First-principles data

Q: What does GW (G0W0 from PBE) give for As2Sb2SeTe5 (Pm) (+0.5% biaxial strain in the (001) plane) (remark: doubtful: the k-points may have missed a band edge, or a crossing of bands)?
A: The calculated minimum direct band gap is 0.289 eV.

Task: estimate the DFT (PBE) result for NbMoRu2 (P4/mmm, #123).
Answer: electronic DOS in a window of about ±0.2 eV centered on the Fermi energy 1.099 states/eV per atom

Q: What does SevenNet-l3i5 (machine-learned potential) give for Sn5Si3 (P3m1)?
A: The compression modulus is 52 GPa.

Task: estimate the MS2 result for CeMg2Si2-type BaPd2As2 (remark: doubtful: it includes the strain energy of another functional's geometry).
Answer: formation energy per atom -0.81 eV per atom

Q: What does DFT (PBE) give for Zn3P2O8 (C2/c)?
A: The effective mass of electrons is 0.44 m₀.

Task: estimate the MACE-MPA-0 (machine-learned potential) result for RuAl2 (I4/mmm) (remark: without LO-TO splitting).
Answer: ω_max(Γ) 419 cm-1

Q: What does DFT (LDA) give for Pb2ZnF6 (Immm)?
A: The volume per atom is 14.2 Å³ per atom.

Q: What does rev-vdW-DF2 give for TiSn4S8Se2 (P3m1, #156) (remark: doubtful: the gap is so narrow that the bands may be inverted)?
A: The effective mass of electrons is 0.45 m₀.